Simulation summary

scheelite-type ReAgO4; DFT-HSE06; calculated least direct gap 3.57 eV; calculated band gap with spin-orbit coupling 3.35 eV
MgXe7I8F56 (C2/m, #12); r2SCAN+rVV10; formation energy -1.52 eV per atom
Pd4Gd3Si4 (Immm, #71); r2SCAN+rVV10 (remark: the magnetic order is undecided); largest atomic moment 7.12 μB; magnetisation 0.44 T; size of the spin polarisation at Fermi level 26 %; lead of parallel spins over the best other order -1 meV per magnetic atom
Ni8LaSrB2 (P6/mmm, #191); DFT-r2SCAN; shear modulus 72 GPa; Young's modulus 186 GPa
Pt6B (C2/c, #15); DFT-r2SCAN; density 19.50 g/cm³; energy above competing phases 40 meV/atom; cohesive energy 5.85 eV/atom; states at Fermi level 0.96 per eV per atom
AlMg3Sm4 (R-3m, #166); DFT-r2SCAN (remark: 4f moments left out); magnetic moment 0.00 μB per atom
InBiTe (Pnma, #62); the study of doping limits (r2SCAN+rVV10, against HSE06's band edges); n-type doping limit below the conduction-band bottom -0.22 eV; p-type doping limit above the valence-band top -0.16 eV; higher doping limit -0.16 eV
NiGeO3 (R-3, #148); r2SCAN+U; calculated band gap 3.70 eV
HgMg11Ba (C2/m, #12); r2SCAN+rVV10; elongation of the equilibrium shape 1.01; flatness of the equilibrium shape 1.054; share of the equilibrium shape on its main form of face 15 %; mean surface energy of the equilibrium shape 0.83 J/m²; formation energy of a 5 nm particle 0.055 eV per atom; sphericity of the equilibrium shape 0.97
Al2GaMn (I4/mmm, #139); DFT-r2SCAN; density 5.07 g/cm³; energy above competing phases 23 meV/atom; cohesive energy 3.49 eV/atom; states at Fermi level 0.33 per eV per atom
Ga5Ni3Zr2 (Cmc2_1, #36); DFT-r2SCAN; formation energy -0.58 eV per atom
GaNbTi (P6_3/mmc, #194); DFT-r2SCAN; energy of the cheapest swap of two unlike atoms 0.39 eV
TaMnCo4 (F-43m); DFT-r2SCAN; largest atomic moment 3.61 μB; magnetisation 1.47 T; size of the spin polarisation at Fermi level 38 %; lead of parallel spins over the best other order 81 meV per magnetic atom
Al7Ag8YTe16 (I-4, #82); HSEsol; formation energy -0.51 eV per atom
Sc4V23NiGe24 (C2), (11-1) surface, no spin; DFT-PBEsol; surface energy 2.05 J/m²
In2Ca3O6 (Pmc2_1, #26); DFT-HSE06; formation energy -2.36 eV per atom
Mn3Ag4O8 (R32, #155); r2SCAN+U; density 6.81 g/cm³; energy above competing phases -31 meV/atom
NiAg24Sb7O32 (C2, #5); DFT-r2SCAN (remark: the magnetic order is undecided); largest atomic moment 0.17 μB; magnetisation 0.01 T; lead of parallel spins over the best other order 0.0 meV per magnetic atom
Sc5SiTe5 (C2/m, #12); r2SCAN+rVV10; magnetic moment 0.00 μB per atom
AlGa2AsSe3 (Cm, #8); DFT-r2SCAN; formation energy -0.71 eV per atom
hcp Hf(20-21) surface (P6_3/mmc, #194); DFT-r2SCAN; work function 3.86 eV; vs experiment: Hf (hcp, P63/mmc): work function 3.6 eV (polycrystal)
AlLu3O6 (R-3, #148); DFT-HSE06; calculated least direct gap 6.26 eV; calculated band gap with spin-orbit coupling 6.07 eV; density 8.65 g/cm³; energy above competing phases 34 meV/atom
B20 CrSi(201) surface, ISPIN = 1; DFT-r2SCAN; work function 4.66 eV; vs experiment: CrSi (P213): work function 3.47 eV (298 K)
BiAg2Y5(001) surface (I4/mcm, #140); r2SCAN+rVV10; surface energy 1.06 J/m²